{"formula": "AlN (space group P63mc) doped with 1.3×10²¹ cm⁻³ Sb (2.78% of the N sublattice)", "case": "neutral dopants in a periodic supercell, undoped r2SCAN lattice parameters, without SOC", "xc": "HSE06 on r2SCAN geometries", "remark": "not checked against measurements", "theoretical band center of the second-lowest in-gap dopant band relative to E_VBM [eV]": 2.00, "theoretical lower edge of the second-lowest in-gap impurity band relative to the valence band maximum [eV]": 1.78, "theoretical top of the second-lowest impurity band in the gap above the valence band edge [eV]": 2.24, "fraction of states filled in the second-lowest impurity band in the band gap [%]": 100, "Sb-projected weight of the second-lowest impurity band within the bandgap [%]": 50, "weight on atoms neighboring Sb of the second-lowest impurity band in the band gap [%]": 12}
{"formula": "GaN (space group P63mc) doped with 2.7×10²¹ cm⁻³ Sb (6.25% of the N sublattice)", "case": "neutral dopants in a periodic supercell, undoped r2SCAN lattice parameters, without SOC", "xc": "TASK on r2SCAN geometries", "remark": "not checked against measurements; the valence band edge is ill-defined", "theoretical band center of the second-lowest in-gap dopant band relative to E_VBM [eV]": 0.93, "theoretical lower edge of the second-lowest in-gap impurity band relative to the valence band maximum [eV]": 0.62, "theoretical top of the second-lowest impurity band in the gap above the valence band edge [eV]": 2.25, "fraction of states filled in the second-lowest impurity band in the band gap [%]": 100, "Sb-projected weight of the second-lowest impurity band within the bandgap [%]": 39, "weight on atoms neighboring Sb of the second-lowest impurity band in the band gap [%]": 20}